Simulation summary

4H-CdI2 by optB86b-vdW => formation energy -0.6 eV/atom [expt.: CdI2 (hexagonal): formation enthalpy -0.7055 eV/atom (298 K)]
RhSi2Tc (space group P21, no. 4) by r2SCAN => volume 13 Å³/atom
Mn (space group P6/mmm, no. 191) by PBE => formation energy 0.1 eV/atom [expt.: Mn (β, P4332): formation enthalpy 2 kJ/mol (298 K)]
La2BiH3 (space group C2/m) by r²SCANh => magnetic moment 0.0 μB/atom
CaFeLaO4 (space group P4/nmm, no. 129) by r²SCAN+U+rVV10 => volume 13 Å³/atom
AgO (space group P42/mmc, no. 131) by HSE06 => magnetic moment 0.0 μB/atom
MnO4V2 (space group I41/a, no. 88), double counting: following, kelvin: 1200 by PBEsol+DMFT at 1200 K, paramagnetic => paramagnet's gap by DMFT 0.5 eV, paramagnet's largest lasting local moment along one axis by DMFT 4.8 μB, largest instantaneous local moment along one axis by DMFT 4.84 μB
KBF4 (space group R3m) by QSGW with the vertex => band gap by QSGW with the vertex 14.74 eV, least direct gap by QSGW with the vertex 14.92 eV